formula & space group & case & theory & computed smallest direct gap [eV] \\
\hline
F6GeTl2(110) & Fm-3m & 9.0 Å thick film & WC & 4.775 \\